1. monoclinic Ti6CdLi2C3 (Cm): PET-OMat-S (machine-learned potential) formation energy -0.5 eV/atom
2. trigonal OsCa2O6 (P-3): HSE06 mean electron effective mass 1.02 m_e
3. wolframite-type scandium tantalate, +1% strain applied along the [100] axis: r2SCAN energy relative to the unstrained cell 0.615 meV/atom, uniaxial stress, positive in tension 1.712 GPa
4. tetragonal ordered Zn0.5Cd0.5At2 (I-4), 1/1 superlattice: rev-vdW-DF2 (remark: doubtful: the pseudopotential, basis or grid may have caused an error) highest zone-centre vibration of the computed cell 136.1 cm⁻¹
5. monoclinic AgYCa2Se4 (P2/m): HSE06 formation energy -1.8 eV/atom
6. cubic ordered Ga0.75Al0.25Sb (P-43m), external pressure of 2 GPa: r2SCAN volume 28 Å³/atom
7. tetragonal SrLiNaSiO4 (I-4): HISS computed band gap 7.5 eV
8. orthorhombic Ag2GeTe2S (Cmc21): LDA (remark: doubtful: it includes the strain energy of another functional's geometry) energy of mixing from Ag2GeS3 and Ag2GeTe3 in the Cmc21 structure 26.97 meV/atom
9. hcp Cd (P63/mmc), -1.5% uniaxial strain along [11-20]: optPBE-vdW density of states within about 0.2 eV of the Fermi level 0.330 states/eV per atom, Drude plasma energy (mean over directions) 8.624 eV, resistivity times mean free path, ρλ (mean over directions) 9.915 10⁻¹⁶ Ω m²
10. CoB (P63/mmc): WC density of states within about 0.2 eV of the Fermi level 0.195 states/eV per atom, mean Fermi velocity 5.340 10⁵ m/s
11. cubic Bi4PtPd3Lu4 (P-43m): PBEsol longitudinal speed of sound in a polycrystal 3.541 km/s, transverse speed of sound in a polycrystal 1.872 km/s, elastic Debye temperature 217.3 K
12. tetragonal ordered HgSe0.5Te0.5 (I-42d): PBEsol (remark: without LO-TO splitting) highest zone-center phonon frequency 166 cm-1